* amorphous form of InGaZnO4, Ga atom (bonded to 4 O; 3.08 Å from the defect) at interstitial H (charge -1; as a hydroxyl; nearest metals Zn at 2.2 Å, Ga at 2.4 Å, Ga at 2.6 Å, In at 2.7 Å and Ga at 3.1 Å): r2SCAN (remark: such values missed their lab check; a learned potential made the glass; the structure isn't a minimum in HSE06; metals trap two of the electrons, and in HSE06 such forms are almost never as stable as charge +1; includes a lasting rearrangement of the glass) ⁷¹Ga NMR quadrupolar coupling parameter C_Q -15.3 MHz, quadrupole asymmetry parameter η 0.69